Calculated properties

formula; symmetry; functional; remark; result
HfTi2Al4; I4/mmm; GGA-PBEsol; -; room-temperature resistivity 32 μΩ·cm
TaMnFeSn; F-43m; optPBE-vdW; without LO-TO splitting; highest optical phonon frequency at Γ 272 cm-1